- w-AlN, shear strain of +1.5% between the [1-100] and [11-20] directions: DFT-HSE06 m_e* 0.30 m_e
- rhombohedral Ni₂AuSn₄ in R-3m, rhombohedral, (11-20) in-plane biaxial strain of +3.6%: PBEsol+DMFT largest long-lived d-shell local moment in the paramagnetic state 0.044 μB, largest instantaneous d-shell magnetic moment 0.962 μB, mass enhancement m*/m 1.131
- tetragonal Cs₅CoSeO₂ in P4/mmm, tetragonal: DD-r²SCANH net magnetization 0.22 μ_B/atom
- tetragonal TiIr, -0.8% uniaxial strain parallel to [110]: MN15-L near-Fermi-level density of states (DOS, window half-width ≈ 0.2 eV) 0.919 states/eV per atom, average Fermi velocity 4.454 10⁵ m/s